First-principles data

Crystal	Case	Functional	Remark	Binding energy (positive if bound) relative to interstitial F 8.0 Å into the In0.5Ga0.5As (Fermi level at the VBM of In0.5Ga0.5As) [eV]	Binding energy (positive if bound) relative to interstitial F 8.0 Å into the In0.5Ga0.5As (Fermi level at mid-gap of In0.5Ga0.5As) [eV]
arsenic dangling bond (backed by two gallium atoms and one indium atom) with added fluorine near the interface of In₀.₅Ga₀.₅As(110) with Al₂O₃	1.0 Å into the In₀.₅Ga₀.₅As from interface 2, lower (110) face of In₀.₅Ga₀.₅As against Al₂O₃	HSE	one site in one model; the site was built around H, so may be tight; a lower structure may be missing; the passivant also bonds to other atoms; not checked against measurements	0.70	0.18